{"formula": "YMoN₃(100) surface", "sg": "Ama2", "case": "11.2 Å thick", "xc": "hybrid DFT (HSE06)", "surface energy σ [J/m2]": 1.30}
{"formula": "La₂YNi₂B₂N₃(100) surface", "sg": "I4/mmm", "case": "7.3 Å thick", "xc": "DFT (PBEsol)", "surface energy σ [J/m2]": 1.67}
{"formula": "SrCa₂Pd₂(100) surface", "sg": "P4/mbm", "case": "11.8 Å thick", "xc": "DFT (PBEsol)", "surface energy σ [J/m2]": 0.73}
{"formula": "SrMgAgZn(11-20) surface", "sg": "R3m", "case": "9.3 Å thick", "xc": "DFT (r2SCAN)", "surface energy σ [J/m2]": 0.77}
{"formula": "HfNb₂N(101) surface", "sg": "P4/nmm", "case": "9.3 Å thick", "xc": "hybrid DFT (HSE06)", "remark": "doubtful: it includes the strain energy of another functional's geometry", "surface energy σ [J/m2]": 2.47}
{"formula": "HgAs2", "sg": "P-3m1", "case": "(10-11) surface, 8.4 Å film", "xc": "DFT (PBEsol)", "surface energy σ [J/m2]": 0.45}
{"formula": "YbNi₄P₂(001) surface", "sg": "P4₂/mnm", "case": "5.3 Å thick", "xc": "DFT (r2SCAN)", "surface energy σ [J/m2]": 1.89}
{"formula": "Mg₂Zn₃Te₅(100) surface", "sg": "I-4m2", "case": "4.4 Å thick", "xc": "hybrid DFT (HSE06)", "surface energy σ [J/m2]": 0.24}
{"formula": "ZrNbRu2", "sg": "Fm-3m", "case": "(110) surface, 9.0 Å film", "xc": "DFT (r2SCAN)", "surface energy σ [J/m2]": 1.94}
{"formula": "Sc4Ni5Zn", "sg": "P4/mmm", "case": "(110) surface, 4.4 Å film", "xc": "hybrid DFT (HSE06)", "remark": "doubtful: it includes the strain energy of another functional's geometry", "surface energy σ [J/m2]": 1.27}
{"formula": "Ti₅Ru₄Cu(101) surface", "sg": "P4/m", "case": "11.1 Å thick", "xc": "DFT (r2SCAN)", "surface energy σ [J/m2]": 2.74}
{"formula": "YScAu₂Ge₂(11-20) surface", "sg": "P3m1", "case": "6.5 Å thick", "xc": "r2SCAN+D3(BJ)+SOC", "remark": "doubtful: it includes the strain energy of another functional's geometry", "surface energy σ [J/m2]": 1.71}